When the gas-phase ion-pair formation e⁻ + ZrCl4(AsH3) → ZrCl3(AsH3)⁺ + Cl⁻ + e⁻ is calculated with CCSD(T)//ωB97X-D3(BJ) (remark: not checked against measurements), the thermochemical threshold energy at 0 K is 7.64 eV. When F on O's site in alpha-Al2O3 [R-3c] (net spin 0 μB at charge +1 and 1 μB at charge 0) is calculated with r2SCAN (remark: one charge is never the lowest (negative U); one charge would lose its carrier to a band), the mass-weighted displacement ΔQ between the charge states (+1/0) is 2.59 amu^½ Å and the largest displacement of an atom between the charge states (+1/0) is 0.46 Å.